| Formula | Symmetry | Theory | Result |
|---|---|---|---|
| AuCs4Br2Cl | No. 10 | DFT-r2SCAN | mean separation ⟨d⟩ between bromine and its 6 closest neighbors 3.645 Å |
| Rb2FrI2Br | No. 8 | DFT-r2SCAN | mean separation ⟨d⟩ between bromine and its 6 closest neighbors 3.621 Å; mean separation ⟨d⟩ between iodine and its 6 closest neighbors 3.762 Å |